First-principles data

compound & space group & system & functional & remark & result \\
\hline
3C-SiC & F-43m & O on C's site next to P on Si's site, 3C polytype, charge +1, C3v symmetry & RPBE at r2SCAN's lattice & - & mean distance from O to 3 Si neighbours (for the defect's O) 1.823 Å; mean distance from P to 3 C neighbours (for the defect's P) 1.841 Å \\
Al(111) clean surface & - & reaction Ni(CO)4 → Ni(CO)3* + CO* (dissociative adsorption), 1.10 nm² cell & transition-state theory on r2SCAN+rVV10 & this method missed its lab check on barriers; the saddle may be that of another motion & log10 of the rate of crossing the barrier in s⁻¹ (from the gas at 1 Torr, per free site, 200 °C) 4.0; log10 of the rate of crossing the barrier in s⁻¹ (from the gas at 1 Torr, per free site, 300 °C) 3.4; log10 of the rate of crossing the barrier in s⁻¹ (from the gas at 1 Torr, per free site, 400 °C) 3.0; log10 of the rate constant of crossing the barrier in s⁻¹ (from an intermediate, 100 °C) 10.9; log10 of the rate constant of crossing the barrier in s⁻¹ (from an intermediate, 200 °C) 11.4; log10 of the rate constant of crossing the barrier in s⁻¹ (from an intermediate, 300 °C) 11.7 \\
hydroxylated monoclinic HfO2(-111), with 2.3 terminal OH and 2.3 bridging OH per nm² & - & gain peak (mostly the O-H stretch of hydrogen-bonded OH bonded to two Hf; the highest in wavenumber of 3 such) in the infrared difference spectrum (after less before, reacting groups only, field normal to the surface, 20 cm-1 line width) of the step O-H* + TiCl4 → O-TiCl3* + HCl, 1.3 nm² cell & r2SCAN+rVV10 & not checked against measurements; the product may have lower forms & infrared intensity gained (per cell, as that of one line of the same height) 37 km/mol \\
[Cd(H$_3$SiO$_4$)(OH)(H$_2$O)$_4$](aq) & - & distorted octahedral, singlet, ligand bound by 1 O, protonated at O ×3; ligand, in any protonation state: silicate & B3LYP-D4/C-PCM with no outer waters & - & O-H bond length of the most positive H 0.971 Å; zero-point energy 410.7 kJ/mol; coordination number of Cd 6 \\
rutile titanium dioxide & P4$_2$/mnm & Cr on the Ti site ($\mathrm{Cr_{Ti}}$), charge +1, spin 1/2, about C1 symmetry, nucleus: O with 1 Cr at 1.90 Å and 2 Ti at 1.92 to 2.07 Å, 1.9 Å from the atom with the most spin & PBEsol on HSE06 geometries & - & isotropic ¹⁷O hyperfine coupling a 2.58 MHz; axial ¹⁷O hyperfine coupling b (A∥ = a + 2b) -5.51 MHz; quadrupole coupling eQVzz/h of ¹⁷O -2.72 MHz; net spin on the atom (in its Voronoi cell) 0.010 electrons \\
Ti substituting for Si at the coincidence interface of Si-terminated CoSi2(111) with Ti(0001) & - & one solute atom per 0.86 nm², matched at 7:12 surface cells, rotated by 10.9°, Ti strained by -2.2% and -2.2% & r2SCAN & not checked against measurements; an idealized interface, with no sites tried inside the Ti; the partner has distorted; the fracture surfaces are metastable; the host has moments that may be an artifact; the interface was relaxed in a higher electronic state; the conductor would break within itself first & free-surface segregation energy from a substitutional site in bulk CoSi2 (negative if bound) (solute on the CoSi2 fracture surface) -0.27 eV \\
In-Ga-O in the amorphous phase (In:Ga at. ratio 1:5) & - & O atom (bonded to 1 In and 2 Ga; 2.62 Å from the defect) at interstitial H (charge -1; as H on metal; nearest metals Ga at 1.6 Å, Ga at 2.9 Å, In at 3.4 Å, In at 3.4 Å and Ga at 3.5 Å) & r2SCAN & not checked against measurements; a learned potential made the glass; usually not the lowest form at this charge; without the cell's charged background, about 0.2 eV higher per unit of positive charge; with the core hole its sign may differ & initial-state O 1s binding-energy shift (relative to its element's mean in the defect-free film) 0.20 eV; initial-state O 1s binding-energy shift (relative to the same atom without the defect) -0.01 eV \\
Rh atom inserted into amorphous Al$_2$SiO$_5$ & - & charge -1, Fermi level at mid-gap, mean over cells' lowest sites & PBEsol on r2SCAN geometries & not checked against measurements; a learned potential made the glass & solution energy (against bulk Rh) 3.70 eV; solution energy (against a free Rh atom) -2.98 eV \\
beta-gallium oxide & C2/m & Pb on the Ga site ($\mathrm{Pb_{Ga}}$), charge 0, spin 1/2, on the Ga site with 6 O at a mean 2.00 Å, about Cs symmetry, nucleus: O with 3 Ga at 1.86 to 2.07 Å and 1 Pb at 2.34 Å, 2.34 Å from the atom with the most spin, mean of 2 alike & r2SCAN on HSE06 geometries & this charge is never the stable one; in a test radical the isotropic part was over 25% off the all-electron value & isotropic ¹⁷O hyperfine coupling a -53.3 MHz; axial ¹⁷O hyperfine coupling b (A∥ = a + 2b) -11.2 MHz \\
an extra Ni atom in amorphous HfAl2O5 & - & charge +2, mean over cells & r2SCAN+rVV10 on r2SCAN geometries & not checked against measurements; a learned potential made the glass; a lower path may be missing & barrier to migrate 10 Å from its lowest site 2.31 eV \\
amorphous In-Ga oxide (In:Ga = 3:1) & - & In atom (bonded to 5 O; 3.67 Å from the defect) at an O vacancy holding two H (charge +2; as one H on metal and a hydroxyl; the missing O was bonded to 4 In; nearest metals In at 2.2 Å, In at 2.2 Å, In at 2.2 Å, In at 2.7 Å and In at 3.8 Å) & r2SCAN & not checked against measurements; a learned potential made the glass; without the cell's charged background, about 0.2 eV higher per unit of positive charge; with the core hole its sign may differ & initial-state In 1s binding-energy shift (relative to its element's mean in the defect-free film) 0.24 eV; initial-state In 1s binding-energy shift (relative to the same atom without the defect) -0.02 eV \\
clausthalite (lead selenide) & - & W interstitial ($\mathrm{W_{i}}$), with the pure elements as reservoirs & r2SCAN+rVV10 with HSE06 band edges & a lower state may be missing; not checked against measurements & formation energy with Fermi level in mid gap 3.70 eV; most stable charge with Fermi level in mid gap 4 e \\
bare Ag(111) surface & - & ordered monolayer of the phosphonic acid C18H39O3P (R-PO(OH)2 → RPO3* + H2, R = octadecyl), 3.97 molecules per nm², 2 per cell & r2SCAN+rVV10 on rev-vdW-DF2 geometries & not checked against measurements & reaction energy per molecule (from the uncoated surface and the gas, negative if favourable) -1.44 eV; work function of the uncoated surface 4.55 eV \\
Al(CH$_2$)(CH$_3$)$_2$ + NH$_3$ abstraction channel of the gas-phase Al(CH$_3$)$_3$ + NH$_2$ reaction & - & - & PBE0-D3(BJ)//ωB97X-D3(BJ) & the same calculation in ωB97M-V missed its lab check on activation energies; the saddle lies below the separated products & activation enthalpy at 298 K (from separated reactants, doublet path) -47.1 kJ/mol \\
zinc-blende gallium arsenide & F$\bar{4}$3m & N–S complex ($\mathrm{N_{As}}$–$\mathrm{S_{As}}$), charge 0, spin 1/2, about Cs symmetry, nucleus: Ga with 1 N at 2.05 Å and 3 As at 2.48 to 2.51 Å, 3.38 Å from the atom with the most spin & DD-PBE0 on HSE06 geometries & this charge is never the stable one; probably depends on the cell's size & net spin on the atom (in its Voronoi cell) 0.038 electrons \\
third transition state in the aqueous cleavage of the Si-As bond of SiH2(OH)-AsH2 (a cluster model of arsenic-doped silicon) by NH2O⁻ & - & 3 further explicit waters, etchant at 1 mol/L, associative path; at this point: H transfer & B3LYP-D4/C-PCM & - & Si-As distance (bond to the leaving group) 4.079 Å; magnitude of the imaginary frequency 1189 cm-1 \\
Si & Fd-3m & ordered alloy with S on 1 of 16 Si sites, neutral Si15S cell of symmetry R3m & RPBE & a metastable form, as the cell has a lower one with no load & mean lattice constant a (of the host's cell) 5.496 Å; mean cell angle α (of the host's cell) 89.34 degrees; mean cell angle β (of the host's cell) 89.34 degrees; mean cell angle γ (of the host's cell) 89.34 degrees \\
SiH$_4$ adsorbed on the Ir(211) surface precovered with 14.6 × 10^14 F atoms/cm² & - & 1.09 nm² cell & rev-vdW-DF2 & the layer rearranges into a lower form than its reference; it may split as it lands & net Bader charge on the adsorbate 0.49 e; work function change on adsorption -1.08 eV; highest harmonic wavenumber of the adsorbate 2244 cm-1 \\
Mn_4/C54-TiSi$_2$(001) (bare) & - & lowest heaped or upright form & r2SCAN+rVV10 & the thin slab distorts; the surface is metastable, as it has a lower form & shortest Mn-Mn distance within the cluster 2.50 Å; shortest distance to a surface Si atom 2.35 Å; net Bader charge on the cluster 0.23 e; net Hirshfeld spin moment on the cluster 1.4 μB; adhesion energy against the free cluster frozen in this shape (positive if bound) 6.99 eV \\
clean Cu(110) surface & - & band of the rock of CH3 bonded to N (the 3rd highest in wavenumber of 4 such; one mode per cell) at the reacting site after the step SiMe3(NMe2) → SiMe3* + NMe2*, 1.1 nm² cell & r2SCAN+rVV10 & such values missed their lab check in r2SCAN+rVV10; the product may have lower forms & harmonic wavenumber 1095 cm-1; harmonic wavenumber with D in place of H 835 cm-1 \\
Al on Si's site with added H near the interface of nitrided SiO2 on the polar faces of 4H-SiC & - & 5.8 Å into the 4H-SiC from interface 1, the Si face, (0001), of 4H-SiC against nitrided SiO2 & r2SCAN & one site in one model; not checked against measurements & passivation reaction energy (negative if exothermic) exchanging atoms with H2 molecules (Fermi level at mid-gap of 4H-SiC) 1.20 eV \\
an extra Tl atom in fluorosilicate glass (SiOF) with 7% F & - & charge +3, Fermi level at mid-gap, mean over cells' lowest sites & HSE06 on r2SCAN geometries & not checked against measurements; the glass is a bond-switching model & solution energy (against a free Tl atom) 7.33 eV \\
cubic molybdenum & Im$\bar{3}$m & random distribution of Zn on the Mo sublattice, 12.0 per 100 lattice sites & PBEsol & - & density of states at the Fermi level 0.61 states/(eV atom) \\
H$_2$F$_3$⁻-induced splitting of the Si–N bond of the water-solvated silicon nitride cluster Si(NHSiH$_3$)F$_2$-NHSiH$_3$ & - & 3 further explicit waters, etchant at 1 mol/L, associative path & r2SCAN-D4/SMD//B3LYP-D4 & this method missed its lab check & Gibbs energy of the third intermediate relative to the separated reactants (adduct, 25 °C) -37.1 kJ/mol; Gibbs energy of the fourth intermediate relative to the separated reactants (adduct, 25 °C) -87.1 kJ/mol; Gibbs energy of the product complex relative to the separated reactants (25 °C) -110.4 kJ/mol \\